DFT results

Q: What does optB88-vdW give for In2AlGaAs2Sb2 in Pm (remark: without LO-TO splitting)?
A: The maximum zone-center phonon frequency (no LO-TO splitting) is 314 cm^-1.

Q: What does r2SCAN meta-GGA give for BaBi2Al2O7 in R32 (+1.5% biaxial strain in the (0001) plane) (remark: without LO-TO splitting)?
A: The maximum zone-center phonon frequency (no LO-TO splitting) is 947 cm^-1.

Task: estimate the HISS result for PtTiCuAl3 in Pmm2.
Answer: mean atomic volume 17 Å³ per atom

Q: What does WC give for Be in P63/mmc?
A: The DOS within ~0.4 eV of E<sub>F</sub> is 0.054 states/eV per atom.